tetragonal CuInSe2(110) covered by tetragonal AlInP2(100) [zincblende (110)] | r²SCAN+rVV10 with dielectric-dependent hybrid r²SCAN band edges (remark: not checked against measurements) | VBO (AlInP2 − CuInSe2): -0.46 eV | CBO (AlInP2 − CuInSe2): 1.13 eV
tetragonal InGaP2(112) [zincblende (110)] covered by tetragonal AlInAs2(100) [zincblende (110)], lattice match 4 | HSE06 (remark: not checked against measurements) | VBO (AlInAs2 − InGaP2): 0.32 eV | CBO (AlInAs2 − InGaP2): -0.06 eV
orthorhombic P(010) covered by monoclinic InGa3N4(010) [wurtzite (11-20)] | r²SCAN+rVV10 with HSE06 band edges | VBO (InGa3N4 − P): -1.61 eV | CBO (InGa3N4 − P): 0.18 eV
tetragonal BiOF(001) covered by trigonal Se(10-10) | r²SCAN+rVV10 with HSE06 band edges | VBO (Se − BiOF): 1.84 eV
cubic MgO(100) covered by tetragonal BaCu2O2(101) | r²SCAN+rVV10 with HSE06 band edges | VBO (BaCu2O2 − MgO): 1.47 eV | CBO (BaCu2O2 − MgO): -2.63 eV
tetragonal CdSnP2(110) covered by cubic GaAs(110) | HSE06 (remark: not checked against measurements) | VBO (GaAs − CdSnP2): 0.31 eV | CBO (GaAs − CdSnP2): 0.44 eV
monoclinic Cu2GeSe3(010) covered by cubic BP(110) | r²SCAN+rVV10 with HSE06 band edges | VBO (BP − Cu2GeSe3): -0.25 eV | CBO (BP − Cu2GeSe3): 1.22 eV
orthorhombic PbZrO3(001) covered by monoclinic Ga4GeO8(001) | r²SCAN+rVV10 with HSE06 band edges | VBO (Ga4GeO8 − PbZrO3): -0.86 eV | CBO (Ga4GeO8 − PbZrO3): -0.14 eV